Li interstitial at the Si-core Lomer dislocation in SiC (silicon carbide) (F-43m, No. 216) (Burgers vector 1/2⟨110⟩, line along ⟨110⟩, glide plane (001), core structure: 5/7 ring, one defect per 12.3 Å of line) was studied in r2SCAN meta-GGA (remark: the crystal between the cell's cores is strongly sheared), where its distance from Li to its nearest atom (at the core, charge +1) equals 2.04 Å, its Löwdin charge of Li (at the core, charge +1) equals 0.74 e, its distance of its best site from the core's centre (charge +1) equals 0.1 Å and its excess Voronoi volume of its best site in the clean core (charge +1) equals 16.8 %.